{"compound": "Mg2Zn4SeTe5", "space_group": "#156", "system": "neutral Te monovacancy (site 4 of 5), vs. pure elements, 36 atoms/cell", "method": "DFT (PBEsol)", "formation enthalpy [eV]": 3.11}
{"compound": "cubic antiperovskite Ca3SnO", "system": "Ge-for-Sn substitution, 1/8 substitution", "method": "DFT (PBEsol)", "ΔE_sub [eV]": 0.40}